Calculated properties

r²SCAN+rVV10 run on free-standing (110) slab of tetragonal (P42/nmc) HfO2 with 8 cation layers, hkl in the 3.6 × 3.6 × 5.2 Å cell setting, O → 2 F substitution at a coverage of 2 per 26 Å² on each surface (remark: not checked against measurements; it may have no barrier to the lower form; only metastable) finished: effective co-ordination number of cation layer 7, counting inwards from the face whose vacuum level is higher = 6.6, effective co-ordination number of cation layer 8, counting inwards from the face whose vacuum level is higher = 6.9